Compound & Symmetry & Method & Remark & Energy of mixing from Pt3Ge and Pt3Si in the I4/mcm structure [meV/atom] \\
\hline
ordered Pt$_3$Si$_{0.25}$Ge$_{0.75}$ & P-42m & HSE12s & doubtful: the cell and its end members may not have kept one structure & 2.455 \\
ordered Pt$_3$Si$_{0.75}$Ge$_{0.25}$ & P-42m & DFT-PBEsol & doubtful: the cell and its end members may not have kept one structure & 2.595 \\
ordered Pt$_3$Si$_{0.5}$Ge$_{0.5}$ & I-42m & DFT-HSE06 & - & 2.011 \\